Calculated properties

At the MACE-MPA-0 (machine-learned potential) level, a substitutional tin impurity at the titanium site (next to 2 C and 4 N) in HfTiCN (Pmm2, no. 25) (sublattice concentration 1/8) shows a substitution energy of 5.40 eV.
According to r2SCAN meta-GGA, a substitutional chromium impurity at the molybdenum site (15-fold site) in NiMo$_3$B$_3$ (Cmcm, no. 63) (sublattice concentration 1/18) has a substitution energy of 0.65 eV.
According to r2SCAN meta-GGA, a substitutional manganese impurity at the ruthenium site (site 3 of 4) in Ru$_7$Ba$_2$O$_{18}$ (P$\bar{1}$, no. 2) (sublattice concentration 1/7) (remark: doubtful) has a substitution energy of -2.02 eV.
According to PET-OMAD-S (machine-learned potential), Hg substituting for Ga (site 3 of 3) in Ga7P3As4 (R3) (1 in 14) has a substitution energy of 1.42 eV.
At the HSE06 hybrid DFT level, Ni substituting for Si in Fe5Si3 (P63/mcm) (1 in 12) shows a substitution energy of 0.06 eV.
At the PET-OMat-S (machine-learned potential) level, a substitutional lanthanum impurity at the strontium site in Cu$_2$Ca$_2$Sr (P4/mbm, no. 127) (sublattice concentration 1/6) shows a substitution energy of -0.02 eV.
According to MACE-MPA-0 (machine-learned potential), a substitutional carbon impurity at the oxygen site in Zr$_6$NO (R32, no. 155) (sublattice concentration 1/4) (remark: doubtful: a label or description may not fit the structure that was computed) has a substitution energy of 3.94 eV.
According to SevenNet-l3i5 (machine-learned potential), a substitutional phosphorus impurity at the copper site in CuLaO$_3$ (R$\bar{3}$c, no. 167) (sublattice concentration 1/8) has a substitution energy of -5.47 eV.
At the SCAN level, a substitutional gallium impurity at the lead site in Pb$_2$K$_2$O$_3$ (I2$_1$3, no. 199) (sublattice concentration 1/8) (remark: doubtful: it includes the strain energy of another functional's geometry) shows a substitution energy of -0.09 eV.
At the MACE-MPA-0 (machine-learned potential) level, a substitutional cobalt impurity at the titanium site in beta-AuTi$_3$ (sublattice concentration 1/24) shows a substitution energy of 0.21 eV.
At the WC level, a substitutional tin impurity at the gallium site in ordered AgGaSe$_{1.5}$Te$_{0.5}$ (C2, no. 5) (sublattice concentration 1/8) (remark: doubtful: it includes the strain energy of another functional's geometry) shows a substitution energy of 1.10 eV.
At the DFT (PBEsol) level, a substitutional silicon impurity at the tin site in D019 SnMn$_3$ (sublattice concentration 1/6) shows a substitution energy of -0.95 eV.